Al2SbAs [P-3m1], 2 + 2 superlattice / LDA (remark: doubtful: it includes the strain energy of another functional's geometry) / ΔH<sub>f</sub>: -0.1 eV/atom
Ge1 Pt4 Si2 Sn1 Sr2 [#11], 2:2 superlattice / r²SCAN / ΔH<sub>f</sub>: -0.9 eV/atom
Ta1 W2 [#227] / GGA-PBEsol / ΔH<sub>f</sub>: 0.1 eV/atom
Bi1 Ge1 In1 Se1 [#156] / PBEsol+D3 (remark: doubtful: it includes the strain energy of another functional's geometry) / ΔH<sub>f</sub>: -0.2 eV/atom
Co1 Hf2 Sb1 [#11] / GGA-PBEsol / ΔH<sub>f</sub>: -0.5 eV/atom
Pd1 Pt1 Si1 [#123], 2:2 superlattice / PET-OMat-S (machine-learned potential) / ΔH<sub>f</sub>: -0.7 eV/atom
Ca1 Co2 Ga2 [#70] / MACE-MPA-0 (machine-learned potential) / ΔH<sub>f</sub>: -0.2 eV/atom
CdSiAsP [P-4], 2 + 2 superlattice / vdW-DF-C09 (remark: doubtful: it includes the strain energy of another functional's geometry) / ΔH<sub>f</sub>: -0.1 eV/atom
K2 Na2 Po1 Te1 [#129], 2:2 superlattice / HSE / ΔH<sub>f</sub>: -1.1 eV/atom
Al1 Co2 Ni1 [#225] / LDA (remark: doubtful: it includes the strain energy of another functional's geometry) / ΔH<sub>f</sub>: -0.3 eV/atom
Cd1 Pb2 S3 [#71] / HSE / ΔH<sub>f</sub>: -0.6 eV/atom
Ga1 Pd4 Zn1 Zr2 [#187], 2:2 superlattice / r²SCAN / ΔH<sub>f</sub>: -0.7 eV/atom
Co5 Ir5 W2 [#51], 2:2 superlattice / SevenNet-0 (machine-learned potential) / ΔH<sub>f</sub>: -0.1 eV/atom
Ca3 Zn1 [#123] / BEEF-vdW (remark: doubtful: it includes the strain energy of another functional's geometry) / ΔH<sub>f</sub>: -0.1 eV/atom
Ca6 S4 Se1 Te1 [#5] / BLYP (remark: doubtful: it includes the strain energy of another functional's geometry) / ΔH<sub>f</sub>: -2.1 eV/atom
BaFeCoP2 [I-4m2] / HSE / ΔH<sub>f</sub>: -0.5 eV/atom
AgAuP2O4 [Pm], 1 + 1 superlattice / LDA (remark: doubtful: it relaxed to a cell whose proportions differ from the given one's by over 8%) / ΔH<sub>f</sub>: -1.3 eV/atom
Ag1 Cu1 Pd3 Sb1 [#51], 2:2 superlattice / vdW-DF2 (remark: doubtful: it includes the strain energy of another functional's geometry) / ΔH<sub>f</sub>: 0.0 eV/atom
Mo3 Ta1 [#71] / PET-OMAD-S (machine-learned potential) / ΔH<sub>f</sub>: -0.1 eV/atom
Ga1 Ni1 Pd1 Si1 Sr1 [#28], 2:2 superlattice / optB88-vdW (remark: doubtful: it includes the strain energy of another functional's geometry) / ΔH<sub>f</sub>: -0.6 eV/atom
Co1 Hf1 Ni1 Si3 [#160] / GGA-PBEsol / ΔH<sub>f</sub>: -0.6 eV/atom
In1 Se1 Sm1 Te1 [#160], 1:1 superlattice / PET-OMat-S (machine-learned potential) / ΔH<sub>f</sub>: -1.1 eV/atom
vanadium digermanide (VGe<sub>2</sub>) [#139] / LDA / ΔH<sub>f</sub>: -0.2 eV/atom
Fe1 Ir1 Rh6 [#164], 2:2 superlattice / TM (remark: doubtful: it includes the strain energy of another functional's geometry) / ΔH<sub>f</sub>: 0.0 eV/atom
Al1 Bi1 H1 Rb1 [#160] / r2SCAN+D4 (remark: doubtful: it includes the strain energy of another functional's geometry) / ΔH<sub>f</sub>: -0.3 eV/atom
Ga1 Ir4 Pb1 Sn2 [#187], 2:2 superlattice / PET-OMat-S (machine-learned potential) / ΔH<sub>f</sub>: -0.1 eV/atom
Au8CuAgIn2 [Pmmm], 1 + 1 superlattice / HSE / ΔH<sub>f</sub>: -0.1 eV/atom
Cu3 Ir2 Ru3 [#187], 1:1 superlattice / OFR2 (remark: doubtful: it includes the strain energy of another functional's geometry) / ΔH<sub>f</sub>: 0.2 eV/atom
Mg2 Si2 Y1 [#139] / GGA-PBEsol / ΔH<sub>f</sub>: -0.4 eV/atom
LaBrClI [P-1], 2 + 2 superlattice / HSE / ΔH<sub>f</sub>: -2.3 eV/atom
Bi4TeSeS [R3m], 1 + 1 superlattice / LDA (remark: doubtful: it includes the strain energy of another functional's geometry) / ΔH<sub>f</sub>: -0.2 eV/atom
C1 Co1 Ir2 Mg1 [#123] / MACE-MPA-0 (machine-learned potential) / ΔH<sub>f</sub>: -0.1 eV/atom